Simulation summary

## V3Mo3Ni2 in R32
OFR2 results
remark: doubtful: it includes the strain energy of another functional's geometry
formation energy referenced to the Pm-3n phases of V3Ni and Mo3Ni: -18.52 meV per atom